DFT results

## gas-phase DEA pathway of ScCl<sub>3</sub>(AsH<sub>3</sub>) with ScCl<sub>3</sub>⁻ as the ionic fragment and AsH<sub>3</sub> as the neutral fragment
CCSD(T)//ωB97X-D3(BJ) results
remark: not checked against measurements
thermodynamic threshold (T = 0 K): -0.92 eV

## gas-phase ion-pair formation e⁻ + AlMe2(tBu) → AlMe(tBu)⁺ + CH3⁻ + e⁻
CCSD(T)//ωB97X-D3(BJ) results
remark: not checked against measurements
thermodynamic threshold (T = 0 K): 9.49 eV

## the gas-phase dissociative electron attachment e⁻ + RuMeCl2 → RuCl2⁻ + CH3
B2GP-PLYP-D3(BJ)//ωB97X-D3(BJ) results
remark: not checked against measurements
thermodynamic threshold (T = 0 K): -0.78 eV

## gas-phase DEA reaction e⁻ + SeO → Se + O⁻
B2GP-PLYP-D3(BJ)//ωB97X-D3(BJ) results
remark: not checked against measurements
thermodynamic threshold (T = 0 K): 2.97 eV